Simulation summary

FeV<sub>2</sub>S<sub>4</sub> in C2/m, No. 12 was studied in r2SCAN meta-GGA, where its enthalpy of formation equals -1.0 eV atom⁻¹.